Simulation summary

r²SCAN gives vanadium substituting for Au in β-AuTi3 (1/8 substitution) an a of 5.082 Å, an average distance from the impurity site to the 12 nearest atoms of 2.797 Å and a relative change in volume per atom of -0.142 %. MACE-MPA-0 (machine-learned potential) predicts that Co2GaOs2 [Cm] has a formation energy from the elements of 0.10 eV per atom. r²SCAN gives the (010) surface of BaAsF [C2/m] (8.9 Å film) an ionization potential (IP) of 2.49 eV. GGA-PBEsol predicts that the (110) Cl6Cs2FeNa double perovskite surface (7.3 Å thick film) has a surface energy of 0.19 J/m^2.